First-principles data

compound  space group  system  functional  result  experiment
Pt₂Si  I4/mmm, No. 139  -  DFT-PBEsol  mass density 15.14 g/cm³; energy above the lowest-energy combination of other phases -75 meV atom⁻¹; total DOS at the Fermi energy 0.25 per eV per atom  density 15.196 g/cm³ (α, ZrH2 type, at 34 at.% Si, X-ray density)
CdIn₂Se₂S₂  F-43m, No. 216  -  DFT-r2SCAN  magnetization M 0.00 Bohr magnetons per atom  -
rock-salt GaN  Fm-3m  (331) surface  DFT-r2SCAN  surface energy γ 1.24 J m⁻²  -
anatase TiO₂  I4₁/amd, No. 141  -  r²SCAN+rVV10  K0 201 GPa  bulk modulus 190 GPa (anatase, 298 K, isothermal)
Rh3Tl2S2  R-3m  (0001) surface, sites: 1  RPA, on RPBE's structures  adsorption energy ΔE_ads of S at the random-phase approximation (RPA) level -1.35 eV  -
Zr5Al3N  P63/mcm  (10-12) surface  DFT-PBEsol  workfunction 4.06 eV  -
Ga₄SnS₄  Pa-3, No. 205  (100)-oriented surface  DFT-r2SCAN  surface energy γ 0.65 J m⁻²  -
Sr₂₃NiNb₄O₃₂  P1, No. 1  -  DFT-r2SCAN  modulus of rigidity (G) 51 GPa; modulus of elasticity 127 GPa  -
BiAuO₂  R-3m, No. 166  -  DFT-r2SCAN  volume 18.4 Å^3/atom  -
Sc3RhO6  R-3  -  DFT-r2SCAN  enthalpy of formation -3.12 eV per atom  -
CdBeTe₂  Pna2₁, No. 33  Hᵢ defect  r²SCAN+rVV10  partial atomic volume of a single added H atom 1.3 Å³; change in total magnetic moment of the cell on adding one H atom 0.00 μB  -
Gd₄Mg₃Co₂  P2/m, No. 10  -  DFT-r2SCAN  K0 44 GPa  -